Simulation summary

Ag interstitial in hydrogenated amorphous silicon (a-Si:H, 10 at.% H), total charge -1, E_F halfway between the band edges, sample mean over cells with the metal at each cell's lowest-energy site; DD-PBE0 on r2SCAN geometries (remark: not checked against measurements; a learned potential made the glass); solution energy (against a free Ag atom): -2.15 eV
HF on O-precovered Pt(111) (quarter monolayer, fcc hollows, 2×2 periodicity), adsorbed as the whole molecule, 0.94 per square nanometre; r2SCAN+rVV10; deformation energy of the surface: 0.02 eV; deformation energy of the adsorbate: 0.01 eV; interaction energy of the deformed adsorbate and surface: -0.35 eV; nonlocal dispersion term of the adsorption energy: -0.10 eV; zero-point energy change on adsorption: 0.06 eV; highest harmonic wavenumber of the adsorbate: 3762 cm-1
gas-phase abstraction reaction of SiH2Cl2 with CH3 to give SiHCl2 and CH4; PW6B95-D3(BJ)//ωB97X-D3(BJ); reaction enthalpy at 298 K: -63.9 kJ/mol
bare NiAl(110), C atom (bonded to 3 H and N; C-N 1.44 Å) of intact adsorbed Al(NMe2)3, coverage 1.08 per nm²; r2SCAN ΔSCF on r2SCAN+rVV10 geometries (remark: its lab check passed, but had no case like this; the hole is probably overscreened in this small cell); core-level C 1s binding energy (from the Fermi level, calibrated to one measured line): 285.04 eV
hydrogen-terminated silicon (100)-(2×1) with one hydrogen atom at each end of every dimer, band of the symmetric Si-Cl stretch of Cl bonded to Si (mixed with the Si-Si stretch of Si bonded to C, two Cl and Si; one mode per cell) at the reacting site after the step Si-H* + Si(nPr)Cl3 → Si-Si(nPr)Cl2* + HCl, cell area 1.2 nm²; rev-vdW-DF2 (remark: not checked against measurements; the product may have lower forms); infrared intensity (per cell, field normal to the surface): 12 km/mol
gaseous Al(OMe)3, name: trimethoxoaluminium; ωB97M-V//ωB97X-D3(BJ) (remark: the ion is at best metastable); Al 3p share of the extra electron's orbital in the relaxed anion: 34 %; Al 3s share of the extra electron's orbital in the relaxed anion: 30 %; O 2p share of the extra electron's orbital in the relaxed anion: 13 %; C 2p share of the extra electron's orbital in the relaxed anion: 4 %; share of the extra electron's orbital in the relaxed anion that lies outside the free atoms' occupied shells: 14 %; root-mean-square radius of the extra electron's orbital in the relaxed anion: 2.2 Å
AlN(10-10) fully covered by NH2 on the top Al sites and H on the top N sites, one per site, reaction N-AlMe(OiPr)* + H → N-Al(OiPr)(CH2)* + H2 (hydrogen abstraction by a radical; following N-H* + AlMe2(OiPr) → N-AlMe(OiPr)* + CH4; the grafted Al is bonded to one N and one NH2 of the surface), 0.93 nm² surface cell; ωB97M-V//r2SCAN+rVV10 (remark: not checked against measurements); activation barrier (from the adsorbed state): 0.38 eV; transition-state energy (relative to the separated reactants): 0.34 eV; reverse barrier (from the adsorbed products): 0.55 eV
interstitial hydrogen in amorphous InGaZnO4, N = 168 atoms, sample 1; r2SCAN (remark: a learned potential made the glass; the activation energy is too high, to judge by measurements); long-range migration barrier from the deepest site (charge +1): 1.33 eV
amorphous SiO2 with 4.1 OH per nm², ZrCl4 adsorbed, 1.45 nm² cell; transition-state theory on rev-vdW-DF2//r2SCAN+rVV10 (remark: not checked against measurements; one patch of a glass that a learned potential made; the slab has a lower form); Arrhenius activation energy of molecular desorption (250 °C): 0.93 eV; log10 of the rate constant of molecular desorption in s⁻¹ (150 °C): 6.3; log10 of the rate constant of molecular desorption in s⁻¹ (250 °C): 8.4; log10 of the rate constant of molecular desorption in s⁻¹ (350 °C): 9.9; log10 of the rate constant of molecular desorption in s⁻¹ (450 °C): 10.9
AlHCl2 adsorbed on the Al-terminated Al3Ta(110) surface; optB88-vdW//rev-vdW-DF2 (remark: the same calculation in rev-vdW-DF2 missed its lab check on binding energies); harmonic free energy of adsorption at 10 Pa (200 °C): -0.83 eV; harmonic free energy of adsorption at 10 Pa (300 °C): -0.57 eV; harmonic free energy of adsorption at 10 Pa (400 °C): -0.31 eV
bare W(110) surface, tricarbonyl(cycloheptatriene)molybdenum adsorbed on a full inhibitor layer of trimethoxy(propyl)silane (bound by Si(nPr)(OMe)3 → SiC5H13O2* + CH2O* + ½ H2; 2.0 per nm²), less one molecule per cell,, 1.48 nm² supercell; rev-vdW-DF2//r2SCAN+rVV10 (remark: not checked against measurements; the adsorbed molecule has taken so much charge that it has all but reacted; the reference layer relaxed to a lower form); molecular adsorption energy (negative if bound): -4.95 eV
hydroxylated monoclinic HfO2(-111), with 2.3 terminal OH and 2.3 bridging OH per nm², surface Hf atom (bonded to 6 O, and to Br of the adsorbate; 1.9 Å below the adsorbate-free surface's top heavy atom) beside intact adsorbed HBr, coverage 0.76 per nm²; r2SCAN ΔSCF on r2SCAN+rVV10 geometries (remark: its lab check passed, but had no case like this; at best metastable, as a reacted form is lower; less sure for a transition metal in a compound); core-level Hf 4f7/2 binding-energy shift (relative to the substrate's own line): 0.20 eV; initial-state part of the Hf 4f7/2 shift (relative to the substrate's own line): 0.16 eV; final-state (screening) part of the Hf 4f7/2 shift (relative to the substrate's own line): 0.04 eV
LiRuSn4 in I4/mcm, r2SCAN lattice parameters and atomic positions; r2SCAN; product ρλ of resistivity and mean free path (constant mean free path, along a): 28.5 ×10⁻¹⁶ Ω m²; product ρλ of resistivity and mean free path (constant mean free path, along c): 13.3 ×10⁻¹⁶ Ω m²; product ρλ of resistivity and mean free path (constant mean free path, from the conductivity's mean over directions): 20.7 ×10⁻¹⁶ Ω m²
CH-covered Co(0001), surface cell area 0.85 nm²; optB88-vdW//rev-vdW-DF2 (remark: not checked against measurements; the program warned about an electronic state); mean formation energy per adsorbate (9.4 per nm², against CH4(g) and H2(g)): 1.01 eV; mean formation energy per adsorbate (11.8 per nm², against CH4(g) and H2(g)): 1.13 eV
HfAl2O5 in the amorphous state, reaction Al-O + H2O → Al-OH + H-O of one molecule with one Al-O bond, one typical site: 1.96 Å bond, attacked Al with 6 O neighbors, leaving O with 4 Al neighbors, angles to the bond 92°, 102° and 166°; r2SCAN+rVV10 (remark: a learned potential made the glass; the molecule falls apart with no barrier); theoretical gap of the cell at Γ (in the product): 4.63 eV
Al3Sc in Pm-3m, free-standing 0.46 nm diameter [100] nanowire, 4 atoms per repeat, as Al3Sc; RPBE on rescaled r2SCAN geometries; largest atomic magnetic moment: 0.32 μB; lowest atomic magnetic moment (negative if opposed to the largest): 0.00 μB; net sum of the atomic magnetic moments (per 4-atom cell): 0.45 μB